Simulation summary

gaseous P(CF3)2, name: bis(trifluoromethyl)phosphorus by ωB97M-V//ωB97X-D3(BJ) → contribution of phosphorus 3p atomic orbitals to the molecular orbital that loses an electron on vertical ionization 88 %, contribution of fluorine 2p atomic orbitals to the molecular orbital that loses an electron on vertical ionization 7 %, root-mean-square (RMS) radius of the orbital from which the electron is removed in vertical ionization 1.4 Å
gaseous InF3(PMe3), name: trifluoro(trimethylphosphine)indium by ωB97M-V//ωB97X-D3(BJ) → contribution of phosphorus 3p atomic orbitals to the molecular orbital that loses an electron on vertical ionization 42 %, contribution of fluorine 2p atomic orbitals to the molecular orbital that loses an electron on vertical ionization 27 %, contribution of carbon 2p atomic orbitals to the molecular orbital that loses an electron on vertical ionization 9 %, contribution of hydrogen 1s atomic orbitals to the molecular orbital that loses an electron on vertical ionization 8 %, contribution of phosphorus 3s atomic orbitals to the molecular orbital that loses an electron on vertical ionization 5 %, root-mean-square (RMS) radius of the orbital from which the electron is removed in vertical ionization 2.2 Å